Calculated properties

Q: What does r2SCAN meta-GGA give for WCo4Rh4 (Cm) (+2% biaxial strain in the (100) plane, other dimensions held)?
A: The DOS near E$_{F}$ (about ±0.2 eV) is 0.975 states/eV per atom, the spin polarisation in the vicinity of the Fermi level is -44.95 % and the largest on-site spin moment is 2.012 μ_B.

Q: What does DFT (PBEsol) give for TiSiC2 (Pmm2)?
A: The DOS near E$_{F}$ (about ±0.2 eV) is 0.388 states/eV per atom and the ⟨v$_{F}$⟩ is 4.831 10⁵ m/s.

Task: estimate the OFR2 result for orthorhombic B$_{4}$Mo$_{3}$Pt (Pmmm).
Answer: DOS near E$_{F}$ (about ±0.2 eV) 0.480 states/eV per atom

Task: estimate the DFT-LDA result for tetragonal BiCuOTe (P4/nmm).
Answer: DOS near E$_{F}$ (about ±0.2 eV) 0.123 states/eV per atom

Q: What does r2SCAN meta-GGA give for rhombohedral AgGaSr$_{2}$ (R3m) (with the lattice vectors of Sr$_{2}$CuGa)?
A: The DOS near E$_{F}$ (about ±0.2 eV) is 0.843 states/eV per atom and the ⟨v$_{F}$⟩ is 3.274 10⁵ m/s.

Task: estimate the r2SCAN meta-GGA result for tetragonal Hf$_{3}$Mn$_{2}$Pd (P4/mmm) ((110) biaxial strain, ε = +2%).
Answer: DOS near E$_{F}$ (about ±0.2 eV) 0.412 states/eV per atom and avg. in-plane stress (+ = tension) 5.259 GPa

Task: estimate the DFT (PBEsol) result for monoclinic CoSi$_{2}$Zr$_{2}$ (C2/m) (+1.5% uniaxial deformation along [001], cell otherwise fixed).
Answer: DOS near E$_{F}$ (about ±0.2 eV) 0.715 states/eV per atom, total energy per atom referenced to zero strain 3.203 meV per atom and uniaxial stress (tension positive) 4.319 GPa

Task: estimate the vdW-DF-C09 result for tetragonal AuCd$_{4}$ (I4/mmm).
Answer: DOS near E$_{F}$ (about ±0.2 eV) 0.368 states/eV per atom